Computed values

compound	symmetry	case	method	work function [eV]
Ca3SbN	Cmcm, orthorhombic	(0 1 1) surface plane	DFT-r2SCAN	2.63
rhodium monosilicide	P63/mmc, hexagonal	(10-11) surface plane	DFT-r2SCAN	4.55
ThFe5	P6/mmm	(20-21) surface	DFT-r2SCAN	3.65
RaNbO3	P63/mmc, hexagonal	(11-26) surface plane	r2SCAN+rVV10	2.18
ScB4	P4/mbm, tetragonal	(1 1 1) surface plane	DFT-r2SCAN	3.72
Ba2AuO3	Immm, orthorhombic	(1 2 1) surface plane	r2SCAN+rVV10	2.69
PdRuSbTe3	Pca21, orthorhombic	(1 0 0) surface plane	r2SCAN+rVV10	4.73
CaYGe3	Pmmn, orthorhombic	(0 0 1) surface plane	DFT-r2SCAN	2.23